First-principles data

| formula | symmetry | system | functional | longest distance from Rh to its first shell of neighbours [Å] | strain normal to the (010) plane [%] |
|---|---|---|---|---|---|
| Y₂ScRh₃Ni₃In₃ | Imm2 | under biaxial strain of +0.5% in the (010) plane | DFT-r2SCAN | 3.437 | -0.526 |